DFT results

1. TiPtPd2 (P4/mmm): HSE06 hybrid DFT volume per atom 14.7 Å³/atom
2. Ga3P2As (I-4m2), -1% biaxial strain in the (001) plane: r2SCAN meta-GGA strain-induced change in total energy 2.091 meV/atom, mean in-plane stress σ_∥ (positive = tensile) -1.494 GPa
3. Cd2HgSe3 (P3m1): r2SCAN meta-GGA (remark: without LO-TO splitting) highest optical phonon frequency at Γ 188 cm^-1
4. ZnTe (P6_422), +1.5% strain applied along the [0001] axis: HSE06 hybrid DFT lowest optical phonon frequency at Γ (imaginary shown as negative) 50.77 cm^-1
5. La3YAl8 (P3m1): AM05 N(E) within ~0.4 eV of E_F 0.613 states/eV per atom
6. Sn2CuIn (P4/mmm), same cell size and shape as Ag2CuIn: r2SCAN meta-GGA avg. NN distance r_NN 2.821 Å, average Sn-site bond length (12 nearest neighbors) 2.883 Å
7. Na2TlInCl4 (P2/m): DFT (PBEsol) lowest optical phonon frequency at Γ (imaginary shown as negative) 30.06 cm^-1, orientationally averaged electronic relative permittivity ε_r,∞ 3.732, orientationally averaged refractive index in the long-wavelength limit 1.932
8. AgSnGaF6 (P312), at a pressure of 20 GPa: DD-r2SCANH calculated bandgap 3.77 eV
9. TaNb2MoP4 (Pmm2): PET-OMat-S (machine-learned potential) lowest optical phonon frequency at Γ (imaginary shown as negative) 81.16 cm^-1
10. Ag2ZnPbTe4 (I-42m): r2SCAN meta-GGA formation energy per atom -0.22 eV atom⁻¹
11. NbFe2 (I4/mmm): DFT (PBEsol) lowest optical phonon frequency at Γ (imaginary shown as negative) 196.7 cm^-1
12. NaIF2 (P6_3/mmc): DFT (PBEsol) (remark: without LO-TO splitting) highest optical phonon frequency at Γ 469 cm^-1
13. ScGaAlN3 (P3m1), uniaxially strained by +1% along [1-100], zero transverse strain: r2SCAN meta-GGA strain-induced change in total energy 1.372 meV/atom, stress along the uniaxial loading direction (positive for tension) 4.755 GPa
14. L1₁-ordered PtCu, +1.5% (11-20) biaxial strain: MS1 volume per atom 13.5 Å³/atom
15. W3MoRu2 (Cmmm): PET-OMAD-S (machine-learned potential) formation energy per atom 0.20 eV atom⁻¹
16. Hf2Sn (I4/mmm), on the lattice of Ti2Sn: HSE06 hybrid DFT calculated bandgap 0.00 eV
17. SiO2 (P6_322), strained +1.12% in shear between [11-20] and [1-100]: Vashishta (force field) strain-induced change in total energy -1.542 meV/atom, shear stress component 0.531 GPa
18. ZrTiNbN3 (P312): SCAN volume per atom 11.0 Å³/atom
19. GeSi7 (Pmm2): evGW0@r2SCAN calculated minimum direct energy gap 1.284 eV
20. NbS (P-6m2): r2SCAN meta-GGA B_0 189 GPa
21. rock-salt ZrC (Fm-3m), +2% strain applied along the [111] axis: HSE06 hybrid DFT N(E) within ~0.2 eV of E_F 0.105 states/eV per atom, strain-induced change in total energy 6.936 meV/atom, stress along the uniaxial loading direction (positive for tension) 8.528 GPa
22. Sc3AlPb (Pm-3m): PET-OMAD-S (machine-learned potential) shear modulus (VRH average) 31.26 GPa, VRH Young's modulus 77.81 GPa, elastic stiffness coefficient c11 149.3 GPa, elastic stiffness coefficient c12 1.44 GPa, elastic stiffness coefficient c44 16.03 GPa, Hill-averaged Poisson ratio 0.244
23. PdAu2Zn2 (R-3m), -1.5% (0001) biaxial strain: DFT (PBEsol) (remark: without LO-TO splitting) highest optical phonon frequency at Γ 202 cm^-1
24. Rh2ZnMg (P4/mmm): r2SCAN meta-GGA ρ_ph(300 K) in the ab plane 5.625 μΩ cm, phonon-induced electrical resistivity in the c direction at room temperature 6.666 μΩ cm, electron-phonon mass enhancement parameter λ 0.227, average distance an electron travels between collisions at room temperature 14.52 nm